DFT results

With MN15-L, we obtain for orthorhombic Ti-Cr compound Ti2Cr (Cmcm, #63) (-1.2% uniaxial strain along [010]) a N(E) within ~0.2 eV of E_F of 1.236 states/eV per atom.
Calculations on orthorhombic Ca-Ni-Ga compound CaNiGa2 (Cmcm, #63) (on the lattice of CaZnGa2) with HSE06 yield a N(E) within ~0.2 eV of E_F of 0.381 states/eV per atom.
With AM05, we obtain for hexagonal Li-In-Sn compound Li6InSn (P-6m2, #187) a N(E) within ~0.2 eV of E_F of 0.410 states/eV per atom.
With r2SCAN+SOC, we obtain for rhombohedral titanium tungsten carbide (Ti2WC2) (R3m, #160) a N(E) within ~0.2 eV of E_F of 0.221 states/eV per atom.
Calculations on AlVW (P3m1) with WC yield a N(E) within ~0.2 eV of E_F of 0.455 states/eV per atom and a Fermi velocity averaged over the Fermi surface of 3.624 10⁵ m/s.
Calculations on Sr2PdGa3 (P-6m2) with MS-PBEl yield a N(E) within ~0.2 eV of E_F of 0.618 states/eV per atom.
With HSE06, we obtain for orthorhombic Zr-Nb-Ir compound Zr2NbIr2 (Immm, #71) a N(E) within ~0.2 eV of E_F of 0.680 states/eV per atom.
Calculations on monoclinic tin titanium telluride (SnTi2Te6) (C2/m, #12) with LDA (remark: doubtful) yield a N(E) within ~0.2 eV of E_F of 0.504 states/eV per atom.
Calculations on monoclinic cobalt silver telluride (CoAgTe4) (P2/m, #10) with r2SCAN yield a N(E) within ~0.2 eV of E_F of 0.394 states/eV per atom.
Calculations on tetragonal nickel monosilicide (NiSi) (P4/nmm, #129) (on the lattice of PdSi) with HSEsol+SOC yield a N(E) within ~0.2 eV of E_F of 0.250 states/eV per atom and a Fermi velocity averaged over the Fermi surface of 7.373 10⁵ m/s.
Calculations on orthorhombic Ti-W-Pd compound Ti3WPd2 (Cmmm, #65) with r2SCAN yield a N(E) within ~0.2 eV of E_F of 0.907 states/eV per atom.
Calculations on Sc4RhIn (P4/mmm) with r2SCAN yield a N(E) within ~0.2 eV of E_F of 0.481 states/eV per atom, a spin polarization near E_F of 5.07 % and a maximum local spin moment of 0.566 Bohr magnetons.
Calculations on tetragonal Y-Zr compound YZr3 (P4/mmm, #123) with PBEsol yield a N(E) within ~0.2 eV of E_F of 1.542 states/eV per atom, a Fermi velocity averaged over the Fermi surface of 2.697 10⁵ m/s, an isotropically averaged Drude plasma energy of 4.292 eV, a ħω_p,ab of 4.233 eV, an unscreened plasma frequency along c of 4.407 eV and a product of resistivity and electron mean free path, averaged over directions of 9.827 10⁻¹⁶ Ω m².
With optB88-vdW, we obtain for orthorhombic Cr-Cu compound CrCu5 (Cmmm, #65) (remark: not the ground state) a N(E) within ~0.2 eV of E_F of 0.466 states/eV per atom, a spin polarization near E_F of -0.62 % and a maximum local spin moment of 3.270 Bohr magnetons.
Calculations on orthorhombic Rh-Al compound RhAl3 (Pmmn, #59) with MS-B86bl yield a N(E) within ~0.2 eV of E_F of 0.116 states/eV per atom.
With LDA, we obtain for orthorhombic Ca-La-Co-Ni compound CaLaCoNi (Amm2, #38) a N(E) within ~0.2 eV of E_F of 0.536 states/eV per atom and a Fermi velocity averaged over the Fermi surface of 2.027 10⁵ m/s.
With rVV10, we obtain for trigonal Hf2ZrSeTe5 (P3m1, #156) (at 2 GPa) a N(E) within ~0.2 eV of E_F of 0.283 states/eV per atom.
With r2SCAN, we obtain for tetragonal InGa2AsBi2 (I-4m2, #119) (on the lattice of InGa2AsSb2) a N(E) within ~0.2 eV of E_F of 0.042 states/eV per atom.
Calculations on tetragonal Hf-Ru compound Hf2Ru (I4/mmm, #139) with PBEsol yield a N(E) within ~0.2 eV of E_F of 0.987 states/eV per atom, a Fermi velocity averaged over the Fermi surface of 3.388 10⁵ m/s, an isotropically averaged Drude plasma energy of 4.564 eV, a ħω_p,ab of 5.112 eV, an unscreened plasma frequency along c of 3.200 eV and a product of resistivity and electron mean free path, averaged over directions of 9.993 10⁻¹⁶ Ω m².
Calculations on tetragonal gold magnesium zinc arsenide (Au2MgZnAs2) (P-4m2, #115) with rev-vdW-DF2 yield a N(E) within ~0.2 eV of E_F of 0.238 states/eV per atom.
With PBEsol, we obtain for orthorhombic molybdenum platinum boride (Mo2PtB2) (Immm, #71) (on the lattice of Mo2CoB2) a N(E) within ~0.2 eV of E_F of 0.372 states/eV per atom, an isotropically averaged Drude plasma energy of 4.816 eV and a product of resistivity and electron mean free path, averaged over directions of 10.89 10⁻¹⁶ Ω m².
Calculations on Pt5Ga (Cmmm) with LDA yield a N(E) within ~0.2 eV of E_F of 0.876 states/eV per atom.
With r2SCAN+D4, we obtain for tetragonal strontium copper zinc oxide (Sr2CuZnO4) (P4/mmm, #123) (+1% biaxial strain in the (001) plane) a N(E) within ~0.2 eV of E_F of 0.088 states/eV per atom, an energy relative to the unstrained structure of 2.099 meV/atom and an average of the two in-plane principal stresses (tension taken as positive) of 2.099 GPa.
Calculations on orthorhombic niobium (Nb) (Fddd, #70) with HSE06 yield a N(E) within ~0.2 eV of E_F of 0.899 states/eV per atom and a Fermi velocity averaged over the Fermi surface of 6.392 10⁵ m/s.